When Cs4AgI3 (Cmmm) is calculated with r²SCAN, the unit-cell edge length a is 10.99 Å, the b is 15.51 Å, the unit cell dimension c is 5.476 Å, the ρ is 3.631 g/cm^3, the mean distance to the closest neighbouring atom is 3.866 Å and the minimum first-shell distance around Ag is 3.853 Å.

Experimentally, SrS (Fm-3m) has a = 6.02 Å (298 K) and a density of 3.643 g/cm³. We ran r²SCAN on rock-salt SrS (Fm-3m) and found that its unit-cell edge length a is 6.047 Å, its ρ is 3.596 g/cm^3, its mean distance to the closest neighbouring atom is 3.023 Å, its minimum first-shell distance around S is 3.023 Å and its maximum first-shell S–neighbour separation r_max is 3.023 Å.

When Rb2KAt3 (P-3m1) is calculated with r²SCAN, the unit-cell edge length a is 5.284 Å, the unit cell dimension c is 12.97 Å, the ρ is 4.448 g/cm^3 and the mean distance to the closest neighbouring atom is 3.721 Å.

We ran r²SCAN on Pb4SSe2Te (Cmmm) and found that its unit-cell edge length a is 8.785 Å, its b is 12.43 Å, its unit cell dimension c is 4.396 Å, its ρ is 7.931 g/cm^3 and its mean distance to the closest neighbouring atom is 3.056 Å.

When Y2AlSi2 (C2/m) is calculated with r²SCAN, the unit-cell edge length a is 7.011 Å, the b is 8.756 Å, the unit cell dimension c is 4.076 Å, the ρ is 4.255 g/cm^3, the mean distance to the closest neighbouring atom is 2.682 Å and the average bond length from Al to its 4 closest atoms is 2.625 Å.

We ran r²SCAN on InAl2P2As (I-4m2) and found that its unit-cell edge length a is 4.012 Å, its unit cell dimension c is 17.07 Å, its ρ is 3.695 g/cm^3, its mean distance to the closest neighbouring atom is 2.425 Å, its minimum first-shell distance around As is 2.456 Å and its maximum first-shell As–neighbour separation r_max is 2.456 Å.

We ran r²SCAN on In3P2As (Pmm2) and found that its unit-cell edge length a is 4.225 Å, its b is 12.68 Å, its unit cell dimension c is 5.966 Å, its ρ is 5.002 g/cm^3 and its mean distance to the closest neighbouring atom is 2.573 Å.

As measured, unstrained CoGe2 (face-centered orthorhombic) has a density of 7.5 g/cm³. We ran r²SCAN on cobalt digermanide (Cmce) ((100)-plane biaxial strain: +3%) and found that its unit-cell edge length a is 10.56 Å, its b is 5.772 Å, its unit cell dimension c is 5.774 Å, its ρ is 7.707 g/cm^3, its mean distance to the closest neighbouring atom is 2.482 Å and its minimum first-shell distance around Co is 2.469 Å.

We ran r²SCAN on TaNi5 (Cmmm) ((001)-plane biaxial strain: -1.5%) and found that its unit-cell edge length a is 3.542 Å, its b is 10.44 Å, its unit cell dimension c is 3.678 Å, its ρ is 11.58 g/cm^3, its mean distance to the closest neighbouring atom is 2.464 Å and its minimum first-shell distance around Ta is 2.492 Å.

We ran r²SCAN+D3(BJ) on Hf2ZrSnSe8 (P3m1) and found that its unit-cell edge length a is 3.778 Å, its unit cell dimension c is 24.84 Å, its ρ is 6.483 g/cm^3 and its mean distance to the closest neighbouring atom is 2.683 Å.

When Sc6AlGaSi4 (C2/m) ((001)-plane biaxial strain: -1.6%) is calculated with r²SCAN, the unit-cell edge length a is 5.509 Å, the b is 14.09 Å, the unit cell dimension c is 5.621 Å, the ρ is 3.647 g/cm^3, the mean distance to the closest neighbouring atom is 2.699 Å and the minimum first-shell distance around Al is 2.665 Å.

When HfSn2Te6 (P-3m1) is calculated with r²SCAN+D3(BJ), the unit-cell edge length a is 4.063 Å, the unit cell dimension c is 20.29 Å, the ρ is 6.764 g/cm^3, the mean distance to the closest neighbouring atom is 2.925 Å, the minimum first-shell distance around Te is 2.901 Å and the maximum first-shell Te–neighbour separation r_max is 2.939 Å.

When HfTiSe2Te2 (P3m1) ((0001)-plane biaxial strain: +1%) is calculated with r²SCAN+rVV10, the unit-cell edge length a is 3.805 Å, the unit cell dimension c is 12.88 Å, the ρ is 6.577 g/cm^3, the mean distance to the closest neighbouring atom is 2.688 Å, the minimum first-shell distance around Te is 2.817 Å and the maximum first-shell Te–neighbour separation r_max is 2.875 Å.

When ZrAuCl6 (P-1) (-2% biaxial strain in the (010) plane) is calculated with r²SCAN+D3(BJ), the unit-cell edge length a is 5.875 Å, the b is 6.504 Å, the unit cell dimension c is 6.484 Å, the ρ is 4.230 g/cm^3, the mean distance to the closest neighbouring atom is 2.412 Å and the minimum first-shell distance around Au is 2.416 Å.

When TaW2B6 (R-3m) is calculated with r²SCAN, the unit-cell edge length a is 5.295 Å, the unit cell dimension c is 9.898 Å, the ρ is 12.72 g/cm^3, the mean distance to the closest neighbouring atom is 1.946 Å, the minimum first-shell distance around W is 2.329 Å and the maximum first-shell W–neighbour separation r_max is 2.499 Å.

When CdPb2S3 (Immm) ((001)-plane biaxial strain: -1.6%) is calculated with r²SCAN, the unit-cell edge length a is 3.990 Å, the b is 5.800 Å, the unit cell dimension c is 12.48 Å, the ρ is 7.165 g/cm^3, the mean distance to the closest neighbouring atom is 2.797 Å and the minimum first-shell distance around S is 2.717 Å.